{"formula": "Be1 Mn1 O5 Pa1", "sg": "C2/c", "xc": "r²SCAN+U", "net moment [μB/atom]": 0.50}
{"formula": "Na5V3Cl12", "sg": "P-62m", "xc": "r²SCAN+U", "net moment [μB/atom]": 0.40}
{"formula": "Mn3In2F8", "sg": "C2/m", "xc": "r²SCAN+U+rVV10", "net moment [μB/atom]": 0.00}
{"formula": "F6 Ga1 Sr1", "sg": "Fm-3m", "xc": "r2SCAN meta-GGA", "net moment [μB/atom]": 0.12}
{"formula": "Co4 Ge4 Hf2 Sc1", "sg": "Immm", "xc": "r2SCAN meta-GGA", "net moment [μB/atom]": 0.00}
{"formula": "Cd1 Cr4 Mn1 S8", "sg": "F-43m", "xc": "r2SCAN meta-GGA", "net moment [μB/atom]": 0.50}
{"formula": "Ce1 K4 Te8 Y3", "sg": "R-3m", "xc": "r²SCAN+rVV10", "net moment [μB/atom]": 0.06}
{"formula": "Mg1 Sc1 Si1", "sg": "Pnma", "xc": "r2SCAN meta-GGA", "net moment [μB/atom]": 0.10}
{"formula": "Au2 Ba3 Rh2", "sg": "C2/m", "xc": "r2SCAN meta-GGA", "net moment [μB/atom]": 0.00}
{"formula": "YbSnTeO6", "sg": "P312", "xc": "r2SCAN meta-GGA", "net moment [μB/atom]": 0.00}
{"formula": "Rh5 V3", "sg": "Cmmm", "xc": "r2SCAN meta-GGA", "net moment [μB/atom]": 0.00}
{"formula": "Cu2 Ni1 Se4", "sg": "P-1", "xc": "r2SCAN meta-GGA", "net moment [μB/atom]": 0.08}